BeZnSeTe (space group R3m, no. 160), +1.5% [1-100] uniaxial strain by MACE-MPA-0 (machine-learned potential) -> atomic volume 23.4 Å³/atom
K<sub>2</sub>ZnSnTe<sub>4</sub> (space group I-42m, no. 121) by r²SCAN (remark: doubtful) -> average electronic part of the relative permittivity 6.947, static refractive index n(0) averaged over directions 2.636
Mg4Pd2SnGe (space group P-6m2) by r²SCAN -> D(E) averaged from about 0.2 eV below to about 0.2 eV above E<sub>F</sub> 0.229 states/eV per atom
TiSnS<sub>4</sub> (space group P3m1, no. 156), (0001) biaxial strain, ε = -2% by r2SCAN+D3(BJ) -> unit cell dimension a 3.473 Å, c lattice constant 11.88 Å, D<sub>calc</sub> 3.944 g/cm^3, average nearest-neighbour interatomic distance 2.476 Å, shortest bond length from S to its first coordination sphere 2.431 Å, longest S bond length in the first coordination shell 2.520 Å